Calculated properties

HISS run on ordered Cd0.2Hg0.4Zn0.4Se(100) slab (Imm2, no. 44), 6.2 Å slab finished: computed band gap = 1.98 eV